Formula & Symmetry & Case & Theory & Remark & Result \\
\hline
HF-adsorbed GaN(10-10) (surface density 4.1 HF nm⁻², no preadsorbed species) & - & removal of one surface atom as GaF3(g), simulation cell with a 0.99 nm² cross-section parallel to the surface & r2SCAN+rVV10 & not checked against measurements; an upper bound & removal energy at the easiest site found, with any ligands taken from the surface 7.03 eV \\
Ga0.75Sc0.25N:La (8.33 cat%), layered hexagonal structure with the layers fixed flat & - & zero external stress, random alloy modelled by one Ga32Sc12La4N48 SQS & LDA & the same calculation in HSE06 missed its lab check & theoretical energy band gap (counting any defect levels) 1.44 eV \\
CuAu-I ordered InGaAs2 & P-4m2 & vacancy of In next to interstitial H, an ordered alloy, in its lowest form at each charge & r2SCAN & not checked against measurements & relaxation volume in charge state -2 with the Fermi level at the valence band maximum -18.5 Å³; ΔV_rel (q = -2, EF = EC) -49.3 Å³; sensitivity of the defect formation energy to biaxial tensile strain in the (001) plane, charge state -2, electron chemical potential at the VBM 172 meV/%; formation energy change per unit tensile strain under uniaxial stress along [100] (tetragonal axes), lowest value over orientations, q = -2, EF at the valence band maximum 75 meV/%; max. dE_f/dε over orientations (uniaxial stress ∥ [100], tetragonal cell, tensile ε > 0, q = -2, EF = E_VBM) 94 meV/% \\
orthorhombic PtF4 & Fdd2 & - & rev-vdW-DF2 & not checked against measurements; has imaginary modes & harmonic-phonon reaction enthalpy for formation from solid Pt and F2 gas (298 K, 1 bar) -1.285 eV atom⁻¹ \\
bare Mo(110) & - & reaction Ta(NMe2)5 → Ta(NMe2)4* + NMe2* (Ta(NMe2)5 = pentakis(dimethylamido)tantalum), 1.12 nm² cell & r2SCAN+rVV10 & the saddle covers only part of the step & dTS(Ta–N) of the bond cleaved in the reaction 2.13 angstrom; minimum possible magnitude of the transition state's imaginary frequency 66 cm-1 \\
reaction Ti(C6H6)* → Ti(cyclo[CCHCHCHCHCH])* + H* on Si-terminated TiSi(210) (axes b < c < a) & - & - & harmonic transition-state theory on r2SCAN+rVV10//rev-vdW-DF2 & the same calculation in rev-vdW-DF2 missed its lab check on barriers; the barrier may be too low, as DFT didn't follow the whole path & log10 of the forward rate constant in s⁻¹ at 200 °C 1.9; log10 of the forward rate constant in s⁻¹ at 300 °C 3.8; log10 of the forward rate constant in s⁻¹ at 400 °C 5.1; log10 kb (s⁻¹ per site, unit coverages) at 300 °C 2.8 \\
alpha-quartz SiO2 & P3_221 & interstitial Na, total spin moment of 1 μB in the 0 charge state and 0 μB in the -1 charge state, with a metastable structure in the 0 charge state & r2SCAN & one charge is never the lowest (negative U); such energies were too low in their lab check & optical ionization energy (vertical) for electron detrapping from charge -1 4.58 eV; vertical transition energy for radiative hole capture, initial charge state -1 2.03 eV \\
Al3Zr & I4/mmm & randomly placed interstitial O atoms, D023 structure, 2.9 per 100 lattice sites & r2SCAN on PBEsol geometries & - & approximate relative contribution of zirconium to the PDOS at EF 75 %; approximate relative contribution of aluminum to the PDOS at EF 23 %; approximate relative contribution of oxygen to the PDOS at EF 2 % \\
second intermediate in the aqueous cleavage of the W-O bond of WO2(OH)-OWO2OH (a cluster model of WO3) by HF2⁻ with NH4⁺ & - & 3 further explicit waters, etchant at 1 mol/L, its parts already together, a path on which the metal first binds the new group; at this point: with the bond whole and a new group other than water on the metal & B3LYP-D4/C-PCM & - & W–O distance to the leaving group 1.937 angstrom \\
wurtzite-type Al0.67Sc0.33N containing 2.08 at.% substitutional phosphorus on an anion basis & - & fully relaxed, single Al32Sc16PN47 SQS, single domain & r2SCAN+rVV10 & - & e33^clamped-ion -0.49 C/m²; internal-strain contribution to the piezoelectric constant e33 2.94 C/m²; C33 (clamped-ion) 361 GPa \\
a-InGaZnO (In:Ga:Zn = 10:1:1) with one O atom replaced by N & - & EF = E_CBM, μ referenced to ½N2 and ½O2 & HISS & a learned potential made the glass; not checked against measurements, and a related check on crystals missed; a single hole may be bound too weakly & SD of E_form over sites (charge state 0) 0.25 eV \\
hexagonal Ti5Si3 & P6_3/mcm & - & r2SCAN & - & average Bader charge of Ti 1.12 e; average Bader charge of Si -1.87 e \\
elementary step HI* + * → H* + I* on Ru(0001) with 5.9 I/nm² pre-adsorbed & - & 1.02 nm² of surface per periodic cell & harmonic transition-state theory on RPBE//rev-vdW-DF2 & the saddle is mainly another motion than the bond's breaking & log10 kb (s⁻¹ per site, unit coverages) at 300 °C 2.9 \\
glassy InGaZnO4 & - & Zn atom (bonded to 5 O; 3.54 Å from the defect) at an O vacancy holding one H (charge +1; as H on metal; the missing O was bonded to 1 In, 2 Ga and 1 Zn; nearest metals Ga at 1.9 Å, Zn at 2.1 Å, In at 2.3 Å, Ga at 2.5 Å and Ga at 2.9 Å) & r2SCAN & not checked against measurements; a learned potential made the glass; without the cell's charged background, about 0.2 eV higher per unit of positive charge; with the core hole its sign may differ & Zn 1s BE shift (initial state only) vs. mean Zn BE of the defect-free film 0.27 eV; change in the atom's initial-state Zn 1s binding energy on introducing the defect 0.37 eV \\
gaseous ZrCpBr & - & name: bromo(cyclopentadienyl)zirconium & r2SCAN-D4//ωB97X-D3(BJ) & not checked against measurements; a ground state's spin is unsure & adiabatic electron affinity 0.96 eV; VDE (anion) 0.99 eV \\
gaseous HfI(NMe2) & - & name: (dimethylamido)iodohafnium & PBE0-D3(BJ)//ωB97X-D3(BJ) & - & singlet–triplet splitting ΔEST (triplet minus singlet, no ZPE) 0.32 eV \\
cuprite (Cu2O) & - & P replacing O & HSE06 & - & nearest-neighbour distance dNN of P (neighbour: Cu), charge 0 2.11 angstrom; magnitude of the P displacement from its lattice site for defect charge 0 0.42 angstrom; nearest-neighbour distance dNN of P (neighbour: Cu), charge -1 2.12 angstrom; magnitude of the P displacement from its lattice site for defect charge -1 0.32 angstrom \\
oxygen vacancy (V_O) close to the interface between amorphous Al2O3 and amorphous SiO2 & - & 1.2 Å from interface 1 in a-Al2O3, coordinated by 3 Al & HISS & one site in one model; shallow levels aren't counted; a nearby site is lower; a lower state of another sort isn't counted; includes a wider rearrangement of the stack; a lower structure may be missing & stable charge state at the a-Al2O3 VBM 2 e; q at EF = E_CBM of amorphous Al2O3 0.00 e \\
S substituting for one Co atom at a depth of 0.1 Å in Co/Si-terminated CoSi(100) & - & sulfur relaxes away from the ideal site & r2SCAN+rVV10 on rescaled rev-vdW-DF2 geometries & the same calculation in rev-vdW-DF2 missed its lab check on pure metals; the slab may have a lower magnetic state; the clean slab may be magnetic; metastable, as the impurity lies lower away from the site & ΔE_subst with H2S(g) → S + H2(g) as the S source and ferromagnetic Co(s) as the Co sink -0.39 eV \\
hydroxylated m-ZrO2(-111) at a bridging OH coverage of 4.5 nm⁻² & - & surface O atom (bonded to 2 Zr, and to Si of the adsorbate; 0.3 Å below the adsorbate-free surface's top heavy atom) beside the adsorbed product of the step O-H* + SiH2(NEt2)2 → O-SiH2(NEt2)* + HNEt2, adsorbed at an areal density of 0.75/nm² & r2SCAN on r2SCAN+rVV10 geometries & the product may have lower forms & O Bader charge (ground state) -1.52 e; final-state Bader charge of O, including the core-hole charge -0.89 e \\
an isolated pair of neutral Ca and Sb atoms & - & lowest electronic state found, relative to the separate atoms & scalar-relativistic MP2 & not checked against measurements & interaction energy at a separation of 1.2 Å 81.44 eV; interaction energy at a separation of 1.3 Å 55.78 eV; interaction energy at a separation of 1.4 Å 38.10 eV; interaction energy at a separation of 1.5 Å 26.21 eV; interaction energy at a separation of 1.6 Å 18.20 eV; interaction energy at a separation of 1.8 Å 8.910 eV \\
amorphous mixed oxide of indium, gallium and zinc in the atomic proportions 1:2:1 & - & Ga atom (neighbours O at 1.85, 1.86, 1.89 and 1.90 Å; nearest metal Zn at 2.79 Å; 2.99 Å from the defect) at interstitial H (charge 0; as H on metal; nearest metals Zn at 1.8 Å, Ga at 2.5 Å, Ga at 2.9 Å, Ga at 3.0 Å and Ga at 3.1 Å) & LAK on r2SCAN geometries & a learned potential made the glass; this form is never the stable one in HSE06 & integrated s spin density within the atom's PAW sphere -0.001 electrons; p-orbital spin population in the atom's PAW sphere -0.001 electrons; d spin density integrated over the atom's PAW sphere 0.000 electrons \\
gas-phase dissociative ionization e⁻ + Zn(OH)(acac) → Zn(acac) + OH⁺ + 2 e⁻ & - & acac: acetylacetonato & r2SCAN-D4//ωB97X-D3(BJ) & not checked against measurements & thermochemical onset at 0 K 17.07 eV \\
gas-phase dissociative ionization e⁻ + Mg(thd)2 → Mg(thd)⁺ + thd + 2 e⁻ & - & thd: 2,2,6,6-tetramethyl-3,5-heptanedionato & PBE0-D3(BJ)//ωB97X-D3(BJ) & not checked against measurements & thermochemical onset at 0 K 11.31 eV \\
the reaction Si2Cl6* → SiCl2SiCl3* + Cl* on Si-terminated tetragonal MoSi2(112) precovered with 9.7 O per nm² & - & 1.24 nm² cell & rev-vdW-DF2 & this method missed its lab check on clean surfaces' barriers; the surface itself rearranges; the layer rearranges into a lower form than its reference; the layer has a lower arrangement that the search missed; counts from the reactant's rearranged layer; the search may have missed a lower arrangement of the layer; may include a further rebuilding of the surface; the barrier may be too low, as DFT didn't follow the whole path & reaction barrier measured from the adsorbed reactant 1.09 eV; reverse Ea relative to isolated adsorbed products 2.26 eV \\
amorphous Si3N4 surface with 4.3 NH2 nm⁻² and 4.3 NH nm⁻² & - & reaction RuO4 → RuO4* (in which the surface's Si-N bond parts) at a full inhibitor layer of octylphosphonic acid (bound by OctPO3H2 + NH2* → PC8H18O3* + NH3; 4.3 per nm²), cell footprint 1.16 nm² & r2SCAN+rVV10 & not checked against measurements; from a constrained structure, not a true saddle; its edge-sharing tetrahedra may be unusually reactive; one patch of a glass that a learned potential made; the slab has a lower form & transition-state energy referenced to the reactants at infinite separation 4.82 eV; Ea from the adsorbed state 5.29 eV; transition-state destabilization by the inhibitor (positive if raised), inhibited minus uninhibited surface at their respective best sites 4.42 eV \\
Ag adatom on a free-standing 1T-PtS2 monolayer with a nearest-neighbour S divacancy across the layer, one vacancy in the top and one in the bottom face & - & at its landing site & r2SCAN+rVV10 & this method missed its lab check & distance of the atom from the monolayer mid-plane 1.74 angstrom \\
amorphous Al2O3 surface bearing 7.2 OH groups per nm² & - & reaction SiH2Cl2 → SiH2Cl* + Cl*, cell footprint 1.11 nm² & optB88-vdW//r2SCAN+rVV10 & r2SCAN+rVV10 missed its lab check on barriers; includes a surface proton's move; one patch of a glass that a learned potential made; other bonds change too; the slab has a lower form & Ea from the adsorbed state 0.52 eV \\
unsupported 6-cation-layer (010) slab cleaved from ferroelectric o-Hf0.5Zr0.5O2 (Pca21) & - & polar axis along c, alternating Hf and Zr planes, 2 NH3 adsorbed per 27 Å² surface cell on each side & one-shot HSE06 on r2SCAN+rVV10 orbitals and geometries & not checked against measurements; sensitive to the arrangement of H & IP − IP_bare (each from the bulk valence band edge and averaged over both faces) -3.21 eV \\
hexagonal Os & P6_3/mmc & free-standing [0001] nanowire (d = 1.24 nm), 37 atoms per unit cell & r2SCAN & magnetic here, unlike the bulk, perhaps spuriously; functionals differ widely on its moments & N(EF) 0.925 states/(eV atom) \\
In-Zn-O in the amorphous phase (In:Zn at. ratio 5:1) & - & O atom (of a hydroxyl; neighbours In at 2.19 Å (which has 6 O), Zn at 2.24 Å (4 O), In at 2.27 Å (6 O); H at 0.991 Å; 0.99 Å from the defect) at interstitial H (charge -1; as a hydroxyl; nearest metals Zn at 2.1 Å, In at 2.5 Å, In at 2.5 Å, In at 2.6 Å and In at 3.2 Å) & LAK ΔSCF on r2SCAN geometries & a learned potential made the glass; it may ionize in a larger cell; metals trap two of the electrons, and in HSE06 such forms are almost never as stable as charge +1; without the cell's charged background, about 0.2 eV higher per unit of positive charge & O 1s XPS binding energy shift vs. the mean over O atoms in the defect-free film 1.65 eV \\
pristine Rh(111) & - & C atom (bonded to O and S) of intact adsorbed COS, adsorbed at an areal density of 1.01/nm² & PBEsol ΔSCF on r2SCAN+rVV10 geometries & its lab check passed, but had no case like this; at best metastable, as a reacted form is lower & EB(C 1s) (EF = 0, calibrated to one experimental line) 286.59 eV \\